First-principles data

Task: estimate the r2SCAN+rVV10 result for monoclinic Nb<sub>3</sub>Rh<sub>7</sub> in C2/m, no. 12.
Answer: V/N 14.7 Å³ per atom

Q: What does HSEsol give for monoclinic In<sub>2</sub>V<sub>2</sub>O<sub>7</sub> in Cm, no. 8?
A: The largest atom-resolved magnetic moment is 0.75 Bohr magnetons and the magnetization is 0.16 T.

Task: estimate the the study of adsorption in HSE06 (starting from r2SCAN's structures) result for the (010) surface of SrCu4Ag in Cmmm.
Answer: adsorption energy E<sub>ads</sub> of S at the HSE06 level -1.896 eV

Q: What does the study of adsorption in HSE06+D4 (starting from r2SCAN's structures) give for the ilmenite-type zinc metagermanate(0001) surface in R-3, no. 148 (remark: at this coverage)?
A: The energy change on hydrogen adsorption using the HSE06 hybrid functional with Grimme's D4 dispersion is 1.332 eV.